DFT results

[PBEsol] trigonal Se: theoretical max. energy gap near EF = 0.353 eV, theoretical occupied-unoccupied gap = 0.353 eV [measured: band gap = 1.79 eV (hexagonal (grey, metallic), 300 K)]
[HSE06] trigonal ordered AlSe₀.₇₅S₀.₂₅ (P3m1, no. 156), neutral Se vacancy (V_Se) (site 3 of 3), 32-atom supercell: theoretical max. energy gap near EF = 1.281 eV, theoretical occupied-unoccupied gap = 1.281 eV
[r²SCAN] monoclinic ordered Ge₀.₂₅Si₀.₇₅O₂ (P2/m, no. 10), neutral Si-on-Ge antisite (Si_Ge), 48-atom supercell: theoretical max. energy gap near EF = 4.984 eV, theoretical occupied-unoccupied gap = 4.984 eV
[mBJ] monoclinic ordered Mg₀.₇₅Zn₀.₂₅O (Cm, no. 8), Al substituting for Mg (Al_Mg) (site 1 of 3), 16.7% Al doping, -1.5% biaxial strain in the (112̄0) plane: theoretical max. energy gap near EF = 2.750 eV, theoretical occupied-unoccupied gap = 0.000 eV
[HSE06@PBE] β-K₂CO₃, neutral O vacancy (V_O) (site 2 of 2), 36-atom supercell: theoretical max. energy gap near EF = 4.098 eV, theoretical occupied-unoccupied gap = 4.098 eV
[HSE03] YScO3 (P-1): theoretical max. energy gap near EF = 5.524 eV, theoretical occupied-unoccupied gap = 5.524 eV [measured: YScO3 (phase not stated): band gap = 5.8 eV (film, co-sputtered on Ge)]
[HSE06+D3(BJ)] monoclinic Zn₃Cd₂MgO₆ (Cm, no. 8), neutral Cd vacancy (V_Cd) (site 1 of 2), 36-atom supercell: theoretical max. energy gap near EF = 1.191 eV, theoretical occupied-unoccupied gap = 0.154 eV, total magnetization of the cell = 2 μB, largest local spin magnetic moment μ_spin = 0.605 μB
[HSE06@PBE] InAlPAs (R3m): theoretical max. energy gap near EF = 1.267 eV, theoretical occupied-unoccupied gap = 1.267 eV
[HSE06] rhombohedral Al₂Sc₂Y₃N₇ (R3m, no. 160), O substituting for N (O_N) (site 2 of 7), site fraction 1/21: theoretical max. energy gap near EF = 1.065 eV, theoretical occupied-unoccupied gap = 0.000 eV
[PBEsol] cubic BiNa₃Se₄ (I4̄3m, no. 217), Sb substituting for Bi (Sb_Bi), site fraction 1/4: theoretical max. energy gap near EF = 1.116 eV, theoretical occupied-unoccupied gap = 0.060 eV
[PBE] tetragonal TiBa₂O₄ (I4/mmm, no. 139), neutral interstitial H atom (Hᵢ), 35-atom supercell: theoretical max. energy gap near EF = 0.844 eV, theoretical occupied-unoccupied gap = 0.813 eV
[r2SCAN+rVV10] trigonal MoWSTe₃ (P3m1, no. 156): theoretical max. energy gap near EF = 0.254 eV, theoretical occupied-unoccupied gap = 0.254 eV
[PBE0] GaAl3As2SbP (Pm): theoretical max. energy gap near EF = 2.110 eV, theoretical occupied-unoccupied gap = 2.110 eV
[HSE06@PBE] monoclinic SiO₂ (C2, no. 5), neutral Si vacancy (V_Si) (site 1 of 2), 36-atom supercell: theoretical max. energy gap near EF = 4.083 eV, theoretical occupied-unoccupied gap = 1.809 eV, total magnetization of the cell = 2 μB, largest local spin magnetic moment μ_spin = 0.392 μB [measured: undoped SiO2 (phase not stated): band gap = 9.0 eV (300 K)]
[PBE0@PBE] Ga3AlP4 (P3m1), neutral Ga-on-Al antisite, 32-atom cell: theoretical max. energy gap near EF = 2.823 eV, theoretical occupied-unoccupied gap = 2.823 eV
[GFN1-xTB (tight binding)] trigonal SnSi₅C₆ (P3m1, no. 156), neutral Sn self-interstitial (Snᵢ), 36-atom supercell: theoretical max. energy gap near EF = 0.516 eV, theoretical occupied-unoccupied gap = 0.516 eV
[RPBE] orthorhombic Rb₃Cs₃Cl₃IBr₂ (Cmm2, no. 35), neutral Cs vacancy (V_Cs) (next to 2 Br, 4 Cl, 4 Cs, 2 I and 2 Rb), 36-atom supercell: theoretical max. energy gap near EF = 4.783 eV, theoretical occupied-unoccupied gap = 0.000 eV
[HSE06@PBE] triclinic NbTaO₅ (P1, no. 1): theoretical max. energy gap near EF = 4.058 eV, theoretical occupied-unoccupied gap = 4.058 eV
[HSE06] tetragonal InKTe₂ (I4/mcm, no. 140), Pb substituting for In (Pb_In), site fraction 1/8: theoretical max. energy gap near EF = 0.684 eV, theoretical occupied-unoccupied gap = 0.198 eV, largest local spin magnetic moment μ_spin = 0.111 μB
[HSE06@PBE] tetragonal AgCsO (I4/mmm, no. 139), Pb substituting for Ag (Pb_Ag), doped with 25% lead: theoretical max. energy gap near EF = 1.817 eV, theoretical occupied-unoccupied gap = 0.900 eV, total magnetization of the cell = 1 μB, largest local spin magnetic moment μ_spin = 0.133 μB
[PBE] orthorhombic ZnMgSiO₄ (I2₁2₁2₁, no. 24), Al substituting for Zn (Al_Zn), site fraction 1/4: theoretical max. energy gap near EF = 3.245 eV, theoretical occupied-unoccupied gap = 0.000 eV
[PBE] rhombohedral ordered Ga₀.₂Al₀.₈As (R3m, no. 160), S substituting for As (S_As) (site 2 of 5), site fraction 1/15: theoretical max. energy gap near EF = 1.168 eV, theoretical occupied-unoccupied gap = 0.000 eV
[PBE] monoclinic Al₄SnZnO₈ (C2/m, no. 12): theoretical max. energy gap near EF = 1.201 eV, theoretical occupied-unoccupied gap = 0.424 eV
[PBEsol] zinc-blende Si₀.₅Ge₀.₅, Ga substituting for Si (Ga_Si), site fraction 1/16: theoretical max. energy gap near EF = 0.403 eV, theoretical occupied-unoccupied gap = 0.000 eV [measured: Si0.5Ge0.5 (alloy, amorphous): optical gap = 1.43 eV (film, hydrogenated a-Si,Ge:H, about 50 at.% Ge, magnetron sputtered, Tauc plot)]